First-principles data

According to r2SCAN, CaPt2Ga (R-3m) has a density of states at the Fermi level with spin-orbit coupling of 0.41 per eV per atom.
At the r2SCAN level, LiTi(CO3)(PO4) (P21) shows a ΔE(VB1–VB2) of 0.00 eV.
At the r2SCAN level, As4Ca2ScZr (P2/m) shows an absolute value of the nuclear quadrupole coupling constant of zirconium of 5.21 MHz and a highest pure quadrupole resonance frequency of zirconium of 1.39 MHz.
At the r²SCAN+U level, ordered NpBr0.5Cl2.5 (Pm) shows an E_f of -2.38 eV per atom.
According to r2SCAN, ordered Cs1.5K0.5ZnSn (Pm) has a B/G ratio of 2.44, a longitudinal sound velocity of 2.26 km/s, a sound velocity v_T (shear mode) of 1.17 km/s, a v_m of 1.31 km/s, a characteristic Debye temperature Θ of 112 K and a glass limit of κ_lat of 0.21 W/m·K.
At the r²SCAN+U level, CaCuO12P4 (C2/c) shows a net magnetic moment μ of 0.00 Bohr magnetons per atom.
According to r²SCAN+rVV10, C12H9GdN2O8 (Cc) has a band gap pressure coefficient of -25.2 meV/GPa, a theoretical derivative of the band gap with respect to ln V of 0.64 eV, a theoretical hydrostatic deformation potential of the lowest direct gap (dE/d ln V) of 0.64 eV, a d ln μ/d ln V of the magnetic moment μ of 0.00 and a bulk modulus of elasticity of 25.2 GPa.
According to r²SCAN+rVV10, Ac2HgO2S2 (P-3m1) has an energy above the convex hull of 103 meV per atom, a cohesive energy (E_coh) of 5.33 eV per atom, a mass density of 6.97 g/cm3 and a formation enthalpy with spin-orbit coupling of -2.435 eV per atom.
According to r²SCAN+rVV10, AgCeSb2 (P4/nmm) has a ratio of absorption cross-section to particle volume for a small sphere suspended in water at wavelengths of 400 to 700 nm of 14 μm²/μm³ and a ratio of absorption cross-section to particle volume for a small sphere suspended in water at wavelengths of 700 to 1350 nm of 6.3 μm²/μm³.
According to r²SCAN+U shifted to the HSE06 gap, Fe2GaO4 (C2/c) has a theoretical energy difference ΔE (absorption onset minus band gap) of 0.07 eV, a direct absorption onset at α = 10 μm⁻¹ of 1.20 eV, an α_direct at λ = 589 nm of 1.8 per μm and an ideal solar cell efficiency for a 0.5 μm thick absorber with direct absorption only of 29.2 %.
According to r²SCAN+rVV10, LaY4Bi5 (Immm) has a mean atoms-in-molecules (AIM) basin volume for La of 23.9 Å^3, a mean atoms-in-molecules (AIM) basin volume for Y of 17.8 Å^3 and a mean atoms-in-molecules (AIM) basin volume for Bi of 45.4 Å^3.
According to r²SCAN+U shifted to the HSE06 gap, CsF6FeRb (I-4m2) has a zero-frequency electronic refractive index of 1.57, an electronic dielectric constant of 2.45, a 589 nm refractive index of 1.63, a birefringence in the long-wavelength limit of 0.062, a Δn(589 nm) of 0.069 and a direct absorption onset at α = 1 μm⁻¹ of 2.26 eV.